First-principles data

Task: estimate the r2SCAN meta-GGA result for an In atom (bonded to 6 O; 3.60 Å from the defect) at interstitial H (charge -1; as H on metal; nearest metals Zn at 1.6 Å, Zn at 1.9 Å, Zn at 2.8 Å, Zn at 3.0 Å and In at 3.1 Å) in amorphous 2:1:3 indium-gallium-zinc oxide (remark: such values missed their lab check, which had only other elements; a learned potential made the glass; the structure isn't a minimum in HSE06; usually not the lowest form at this charge; the sign means little, as η is near 1).
Answer: ¹¹⁵In quadrupolar coupling constant C_Q 301 MHz and asymmetry parameter of the nuclear quadrupole interaction 0.94

Task: estimate the RPBE on rescaled r2SCAN geometries result for a freestanding NW (wire axis ∥ [111], D = 0.57 nm) of IrAl (space group Pm-3m, no. 221) (10 atoms per repeat, as Al5Ir5, 300 K, current along the wire) (remark: not checked against measurements).
Answer: G_ball (ΔEF = -0.2 eV) 0.557 G₀, G_ball (ΔEF = -0.1 eV) 1.49 G₀, G_ball (ΔEF = +0.1 eV) 2.67 G₀ and G_ball (ΔEF = +0.2 eV) 2.93 G₀

Q: What does HSE06 ΔSCF on r2SCAN geometries give for As on Al's site in α-Al2O3 (space group R-3c) (charge -2, atom: O with 3 Al at 1.82 to 1.91 Å and 1 As at 2.00 Å, 2.0 Å from the defect) (remark: such values missed their lab check)?
A: The binding-energy shift of the O 1s photoemission peak from its position in the defect-free material is -1.32 eV.

Task: estimate the HSE06 (partly with r2SCAN force constants) + T-matrix and Boltzmann transport result for Co on a lattice site (Co_{C}) in diamond (carbon) (charge +1, no free-carrier scattering, 1e20 defects/cm³) (remark: the same calculation in r2SCAN missed its lab check on dopants that give free carriers; from a small supercell, whose images affect the defect strongly).
Answer: κph at T = 200 K 1140 W/m·K, κph at T = 400 K 592 W/m·K and κph at T = 600 K 500 W/m·K

Task: estimate the r2SCAN+rVV10 result for AlMe2Cl on the clean (111) surface of gold (coverage 0.86 per nm², intact) (remark: the real surface's reconstruction is left out).
Answer: q_ads (Bader, net) 0.18 e and work function shift upon adsorption -0.02 eV

Q: What does DD-PBE0 on HSE06 geometries give for a vacancy of Hf in monoclinic HfO2 (space group P21/c) (charge -3, spin 1/2, about C1 symmetry, nucleus: Hf with 7 O at 2.05 to 2.25 Å, 4.05 Å from the atom with the most spin) (remark: this charge is never the stable one)?
A: The spin density integrated over the atom's Voronoi cell is 0.006 electrons.

Task: estimate the rev-vdW-DF2 result for MoOCl2/Mo(111) (remark: this method missed its lab check on binding energies).
Answer: harmonic Gibbs free energy of adsorption at 10 Pa and 200 °C -5.07 eV, harmonic Gibbs free energy of adsorption at 10 Pa and 300 °C -4.77 eV and harmonic Gibbs free energy of adsorption at 10 Pa and 400 °C -4.47 eV

Task: estimate the r2SCAN + SOC + Boltzmann transport with a constant mean free path result for palladinite (palladium monoxide) (r2SCAN structure) (remark: the same calculation in r2SCAN missed its lab check; it has a gap, or nearly one, in some functional, so may be no metal; the mean Hall coefficient's sign depends on the scattering that is assumed).
Answer: ordinary Hall coefficient for B ∥ a and ωcτ ≪ 1 at 295 K (RH < 0 for electrons) -6.48 ×10⁻¹⁰ m³/C, normal Hall coefficient at 295 K in a weak magnetic field parallel to c (negative for n-type conduction) 18.0 ×10⁻¹⁰ m³/C and directional mean of the ordinary Hall coefficient for ωcτ ≪ 1 at 295 K (RH < 0 for electrons) 1.68 ×10⁻¹⁰ m³/C